First-principles data

Within DFT (PBEsol), P substituting for S in Pb7S2Se5 (C2/m) (1 in 6) is found to have a ΔE_sub of 1.7 eV.
Within r2SCAN+SOC, Ba_Rb in cubic Rb2AcOsO6 (#225) (substituted fraction x = 1/8) is found to have a ΔE_sub of -2.9 eV.
Cd_V in D022 vanadium trialuminide (#139) (substituted fraction x = 1/9) was studied in r2SCAN+D3(BJ)-ATM, where its ΔE_sub equals 3.3 eV.
Al_Sn in trigonal Ba3LaSn2O9 (#164) (substituted fraction x = 1/4) was studied in MACE-MPA-0 (machine-learned potential), where its ΔE_sub equals -1.4 eV.
In_Si in tetragonal Zr2Ti2GeSi (#99) (substituted fraction x = 1/4) was studied in SOGGA, where its ΔE_sub equals 2.4 eV.
Within BLYP, Rb_Ba in orthorhombic BaCa2Au2 (#36) (substituted fraction x = 1/6) (remark: doubtful: it includes the strain energy of another functional's geometry) is found to have a ΔE_sub of 0.7 eV.
Within DFT (PBEsol), Cu_Hg in orthorhombic Ag2HgSiS4 (#31) (substituted fraction x = 1/4) is found to have a ΔE_sub of 0.3 eV.
Br substituting for Te (site 1 of 3) in VPd3Te8 (C2/m) (1 in 24) was studied in DFT (PBEsol) (remark: not the ground state), where its ΔE_sub equals -0.4 eV.